Task: estimate the LDA result for GaAl2In3P6 (space group C2/m) (remark: doubtful: it includes the strain energy of another functional's geometry).
Answer: energy relative to the composition-weighted average of InAlP2 and InGaP2 in their R-3m forms 1.286 meV per atom